Simulation summary

At the r2SCAN level, zinc at the (001) twist boundary (Σ5) of fcc copper (with 1.56 solute atoms per square nanometre) (remark: this method missed its lab check) shows an impurity segregation energy at its preferred segregation site, relative to its preferred site in bulk copper (negative if bound) of -0.12 eV.